We ran HSE06@PBE on ZnK3Cl5 in No. 140 and found that its calculated smallest direct gap is 5.807 eV. We ran r2SCAN on Ge3Si5C4 in Pm (+1.2% biaxial strain in the (100) plane) (remark: doubtful) and found that its energy relative to the unstrained cell is 2.599 meV/atom. When HgPbSeTe in No. 156 is calculated with r2SCAN, the calculated band gap is 0.34 eV. We ran PBEsol on PbKAs in No. 194 and found that its energy of formation is -0.14 eV per atom. When CsGeCl3 in R3m is calculated with PBEsol+D3 (remark: doubtful: this method may have relaxed the cell to another structure than the given one), the bulk modulus is 27 GPa. When Co9NbTa2 in No. 164 (2.5 GPa) is calculated with r2SCAN, the density of states within about 0.4 eV of the Fermi level is 0.826 states/eV per atom. We ran r2SCAN on delafossite CuInO2 in R-3m (remark: doubtful) and found that its hole mass (harmonic mean over directions) is 3.233 m_e. We ran PBE+D3(BJ) on lithium niobite in No. 156 (4 GPa) and found that its density of states within about 0.4 eV of the Fermi level is 0.268 states/eV per atom.